ZrIn2 (I41/amd, #141)
functional: r2SCAN
F_vib including zero-point energy at 50 K: 23 meV atom⁻¹
F_vib including zero-point energy at 100 K: 17 meV atom⁻¹
F_vib including zero-point energy at 200 K: -7 meV atom⁻¹
F_vib including zero-point energy at 298 K: -42 meV atom⁻¹
F_vib including zero-point energy at 600 K: -195 meV atom⁻¹
F_vib including zero-point energy at 1000 K: -458 meV atom⁻¹

KNaNdTaO5 (P4/nmm)
functional: r2SCAN
root-mean-square displacement of K along one axis at 298 K: 0.159 Å
root-mean-square displacement of Na along one axis at 298 K: 0.093 Å
root-mean-square displacement of Nd along one axis at 298 K: 0.074 Å
root-mean-square displacement of Ta along one axis at 298 K: 0.068 Å
root-mean-square displacement of O along one axis at 298 K: 0.098 Å